Simulation summary

DFT (LDA) predicts that a free-standing 2D crystal of ordered Cd0.5Hg0.5Br2 (at the lattice parameters of CdHgCl4) has an electron affinity of 4.6 eV.
PET-OMAD-S (machine-learned potential) predicts that ordered Cd0.5Zn0.5O (space group P3m1) (+2.4% biaxial strain parallel to (0001)) has a softest optical mode frequency at q = 0 (negative if unstable) of 70.38 cm⁻¹.
DFT (LDA) predicts that ZnGa2S2Se2 (space group Cmm2) has a transverse acoustic velocity v_T in polycrystalline form of 2.605 km s⁻¹ and a Θ_D (elastic) of 311.9 K.
PBE+D3(BJ) predicts that CdI2-type MgI2 (space group P-3m1) (-1% biaxial strain parallel to (0001)) has a m_h* (harmonic average over directions) of 0.666 m_0, a strain energy per atom of 1.323 meV/atom and a mean in-plane stress σ_∥ (positive = tensile) of -0.625 GPa.
DFT-PBEsol predicts that LiAgSe (space group F-43m) has a theoretical minimum direct band gap of 0.149 eV.
DFT-PBE predicts that CaCd2Zn3O6 (space group P3m1) has a ΔE_f of -1.5 eV/atom.
DFT-PBE predicts that Er7DyFeTl3 (space group P6_3mc) has a lattice parameter a of 10.24 Å and a lattice constant c of 7.080 Å.
DFT-PBE predicts that Tl2PdCl4 (space group P4/mmm) has a softest optical mode frequency at q = 0 (negative if unstable) of 25.34 cm⁻¹.
DFT-PBE predicts that Zr2SSeTe2 (space group P3m1) has a theoretical bandgap of 0.0 eV.
DFT-PBEsol gives Hf2ZrC3 (space group P-3m1) a ΔE_f of -1.0 eV/atom.
optB88-vdW gives Au3Cd2 (space group C2/m) a near-Fermi-level density of states (DOS, window half-width ≈ 0.2 eV) of 0.265 states/eV per atom.
revPBE+D3(BJ) gives Zn4SiS6 (space group Cc) (remark: doubtful: it includes the strain energy of another functional's geometry) a ΔE_f of -0.8 eV/atom.
WC gives rock-salt HfC (space group Fm-3m) (+1% biaxial strain parallel to (110)) a theoretical bandgap of 0.0 eV.
SevenNet-l3i5 (machine-learned potential) gives TiNbN2 (space group Pmm2) a compression modulus of 239 GPa.
DFT-PBEsol gives double perovskite Ba2FeWO6 (space group Fm-3m) (under biaxial strain of +2% in the (001) plane, other dimensions fixed) a total magnetic moment per atom of 0.4 μ_B/atom.
DFT-PBE gives RuCo (space group C2/m) (+2.25% uniaxial strain along [010]) a near-Fermi-level density of states (DOS, window half-width ≈ 0.2 eV) of 1.290 states/eV per atom, an average band velocity magnitude at E_F of 3.024 10⁵ m/s, a spin polarization near E_F of 6.32 %, a largest single-site spin moment (m_max) of 1.052 μ_B, a strain energy per atom of 5.577 meV/atom and an axial stress under uniaxial loading (tensile positive) of 6.405 GPa.
PBE+D3(BJ) gives wurtzite AlN (space group P63mc) (+1.6% biaxial strain in the (10-10) plane, other dimensions held) a static dielectric constant of 9. As measured, unstrained AlN (wurtzite, P63mc) has a static permittivity of 8.5 (300 K).
PET-OMat-S (machine-learned potential) predicts that CoAl5 (space group P2/m) (+1% biaxial strain in the (001) plane) has an atomic volume of 15 Å³/atom.
PBE+U predicts that MnFeV2O6 (space group R3) has an atomic volume of 11 Å³/atom.
DFT-PBEsol predicts that Au2Cu2InBi (space group I4mm) has an atomic volume of 19 Å³/atom.
DFT-r2SCAN gives Ta3Mn3Sb2 (space group Pmm2) (remark: doubtful: it includes the strain energy of another functional's geometry) a ΔE_f of 0.1 eV/atom.
DFT-PBE predicts that Mn2Ni2SiGe (space group Pmc2_1) has a lattice parameter a of 3.603 Å, a lattice parameter b of 7.005 Å and a lattice constant c of 5.928 Å.
DFT-PBEsol gives η-Hf3N2 (-1% biaxial strain parallel to (0001)) a near-Fermi-level density of states (DOS, window half-width ≈ 0.2 eV) of 0.352 states/eV per atom, a strain energy per atom of 3.895 meV/atom and a mean in-plane stress σ_∥ (positive = tensile) of -4.584 GPa.
HSE06@PBE gives LiInO2 (space group P4/nmm) (+1.5% biaxial strain in the (001) plane, other dimensions held) a theoretical minimum direct band gap of 2.649 eV.
DFT-PBEsol predicts that Hg2Cd (space group I4/mmm) has a theoretical bandgap of 0.0 eV.
GFN1-xTB (tight binding) predicts that ordered AlAs0.75Sb0.25 (space group Amm2) (at the lattice parameters of Ga4As3Sb) has a G_Hill of 23.00 GPa, a Hill Young's modulus E_H of 56.73 GPa, a polycrystalline Poisson's ratio ν (Hill average) of 0.233, a polycrystalline longitudinal sound velocity of 4.214 km s⁻¹, a transverse acoustic velocity v_T in polycrystalline form of 2.485 km s⁻¹ and a Θ_D (elastic) of 279.1 K.
DFT-PBEsol predicts that EuH2 (space group Pnma) (-1.5% biaxial strain parallel to (001)) has a total magnetic moment per atom of 2.3 μ_B/atom.
DFT (LDA) gives Sc4InN5 (space group R-3m) (-0.5% uniaxial strain along [11-20]) an atomic volume of 11 Å³/atom.
DFT (LDA) predicts that Te-I (remark: doubtful: it includes the strain energy of another functional's geometry) has a relative energy vs. the P3121 polymorph of -0.03 meV/atom.
PET-OMat-S (machine-learned potential) gives ordered Ge0.25Si0.75O2 (space group P2/m) ([100] axis strained by -3.6%, remaining dimensions unchanged) a strain energy per atom of 13.14 meV/atom and an axial stress under uniaxial loading (tensile positive) of -14.37 GPa.
DFT-r2SCAN gives Y2AlN3 (space group C2/m) (remark: doubtful) a conduction-band effective mass of 0.30 m_0.
Stillinger-Weber (force field) gives CdZn3S3Se (space group Pm) (+1% biaxial strain in the (001) plane) a strain energy per atom of 1.756 meV/atom and a mean in-plane stress σ_∥ (positive = tensile) of 1.284 GPa.